Computed values

indium selenide bromide in P3m1 by DFT-LDA (remark: doubtful: it includes the strain energy of another functional's geometry) => ΔHf -0.8 eV/atom
BaSrTi2O6 in R3m by HSE (remark: doubtful: it includes the strain energy of another functional's geometry) => ΔHf -3.3 eV/atom